First-principles data

Task: estimate the r2SCAN+rVV10 result for In₂AuCuTe₄ [I4̄2m].
Answer: K/G 2.85, speed of longitudinal sound waves 3.39 km/s, transverse sound velocity 1.66 km/s, average sound velocity 1.86 km/s, characteristic Debye temperature Θ 176 K and glass limit of κ_lat 0.38 W/mK

Task: estimate the r2SCAN+U+rVV10 result for MnK₂I₂Cl₂ [C2/m].
Answer: calculated Eg^dir 4.02 eV and calculated Eg (with SOC) 3.81 eV

Q: What does r²SCAN give for the 119Sn Mössbauer spectrum of SnSc₂FeO₆ [P1]?
A: The tin isomer shift referenced to SnO₂ or CaSnO₃ is 0.23 mm/s, the nuclear quadrupole splitting of Sn is -0.30 mm/s, the Vzz at the Sn nucleus is 3.46 ×10²¹ V/m² and the Sn-site field-gradient asymmetry parameter is 0.44.

Q: What does HSE give for MgNaRb₂Cl₅ [Cmc2₁]?
A: The calculated energy band gap is 5.88 eV.

Task: estimate the GW (G0W0 from r2SCAN) result for neodymium orthoborate [P1̄] (remark: 4f levels left out).
Answer: calculated energy band gap 7.89 eV

Task: estimate the r2SCAN+rVV10 result for Cu₂GeTe₂ [C2/c].
Answer: distance between nearest copper atoms 2.49 Å, shortest Cu–Te bond length 2.55 Å and shortest Cu–Ge bond length 2.61 Å

Q: What does r2SCAN+rVV10 give for ScP₂S₆ [R3]?
A: The average Bader charge of Sc is 1.87 e, the average Bader charge of P is 1.43 e and the average Bader charge of S is -0.79 e.

Task: estimate the r²SCAN result for Ga8As7P [F-43m].
Answer: Vzz at the P nucleus 0.00 ×10²¹ V/m²

Task: estimate the r²SCAN result for PtNb₄Ti₄ [Fmmm].
Answer: Fermi-level DOS including spin-orbit effects 1.00 per eV per atom and cohesive energy including spin-orbit coupling 5.68 eV per atom

Task: estimate the r2SCAN shifted to the HSE06 gap result for NpRbCs₂O₅ [Immm].
Answer: na(589 nm) 1.92, refractive index nb at 589 nm 1.91 and refractive index for 589 nm light polarised parallel to the c-axis 1.94

Q: What does r2SCAN+U give for FeTi3V2(PO4)6 [R3]?
A: The atomic volume is 12.2 A^3/atom.

Q: What does r2SCAN+rVV10 give for BiPb₂Rb₂Sb [P3m1]?
A: The density-of-states mass of conduction electrons is 0.85 m_e, the electron effective density of states (Nc) at room temperature is 2e+19 cm^-3, the splitting between the lowest and second-lowest conduction bands is 0.16 eV, the effective mass of holes is 0.35 m_e, the density-of-states mass md* for holes is 1.1 m_e and the effective DOS Nv (T = 300 K) is 3e+19 cm^-3.

Task: estimate the HSE result for CrTl₃Se₃ [P2₁/m].
Answer: calculated energy band gap 0.34 eV

Task: estimate the r2SCAN+U result for HfFeTl₂O₆ [R3].
Answer: Tl 6s electron count per atom (filled states) 1.0, occupied Tl 6s band center relative to the Fermi level -5.67 eV, Tl 6p electron count per atom (filled states) 0.7, occupied Tl 6p band center relative to the Fermi level -4.50 eV, Fe 3d electron count per atom (filled states) 5.6 and occupied Fe 3d band center relative to the Fermi level -6.94 eV

Q: What does r²SCAN give for Rh₂SrGe [Cmcm]?
A: The elastic constant C44 is 47.0 GPa, the elastic constant C55 is 57.3 GPa and the elastic constant C66 is 40.9 GPa.

Task: estimate the r²SCAN result for Ga₃Ni₅Ge₂ [Cmcm].
Answer: shortest Ni–Ga bond length 2.39 Å and shortest Ni–Ge bond length 2.41 Å